Computed values

r²SCAN+rVV10 gives SiF4 adsorbed on bare bixbyite In2O3(111) (coverage 0.56 per nm², intact) (remark: at best metastable, as a reacted form is lower in r2SCAN+rVV10) a shortest bond from adsorbate F to surface In of 2.16 Å, a shortest bond from adsorbate Si to surface O of 1.68 Å and a largest change in Si–F bond distance upon adsorption of 0.232 Å.